* B2NOF7 (P1, no. 1), (011) surface plane: r2SCAN+rVV10 specific surface energy 0.15 J m⁻²
* W4Te2Se3S3 (R3m, no. 160), carriers: holes: PBEsol, with the gap widened to HSE06's high-frequency dielectric constant with the band gap corrected to the HSE06 value 11.3, static permittivity εs (HSE06-corrected band gap) 11.6
* Ca4Tb2Pb2CO (P4/mmm, no. 123): r²SCAN volume per atom 23.4 Å^3/atom
* Ti3TaFe8AlSi3 (Pm-3m): r²SCAN incompressibility 245 GPa